First-principles data

1. CoF<sub>3</sub> (cobaltic fluoride) [#15]: r2SCAN+U net moment 0.00 μB/atom
2. Au<sub>3</sub>Na<sub>2</sub>RbTe<sub>3</sub> [#167]: r²SCAN net moment 0.00 μB/atom
3. MnLi<sub>2</sub>Cl<sub>6</sub> [#136]: PBE net moment 0.33 μB/atom
4. GaOs<sub>5</sub>Hf<sub>4</sub> [#166]: PBE net moment 0.00 μB/atom
5. KNiIO6 [P312]: PBE net moment 0.00 μB/atom
6. caesium silver bismuth chloride double perovskite [#225]: r²SCAN net moment 0.00 μB/atom
7. In<sub>2</sub>Lu<sub>4</sub>O [#139]: r²SCAN net moment 0.00 μB/atom
8. VTiNaO<sub>5</sub> [#31]: r2SCAN+rVV10 net moment 0.00 μB/atom
9. Pb3WO5I2 [Cmcm]: r²SCAN net moment 0.00 μB/atom
10. SrIBr (strontium bromoiodide) [#62]: r²SCAN net moment 0.00 μB/atom
11. FeZr<sub>2</sub> [#140]: r²SCAN net moment 0.52 μB/atom
12. ThCoN<sub>2</sub> [#123]: r²SCAN net moment 0.00 μB/atom